First-principles data

Ga₄GeSb₂Te in I-42m
functional: r²SCAN+rVV10
formation energy per atom: -0.21 eV/atom